Calculated properties

Sr3PbO4 in Amm2 by HSE06 → conduction-band effective mass 0.70 m_e
AuIn in Pnma by rMS-RPBEl → calculated band-gap energy 0.00 eV [experiment: AuIn (phase not stated): band gap 0 eV (a metal, no gap)]
WRb2O2F4 in C2/m, on the lattice of K2WO2F4 by r2SCAN+D3(BJ) → calculated band-gap energy 2.81 eV
RbMgBiBr6 in P312, on the lattice of CsMgBiBr6 by HSE06 → lowest optical phonon frequency at Γ (imaginary shown as negative) 31.69 1/cm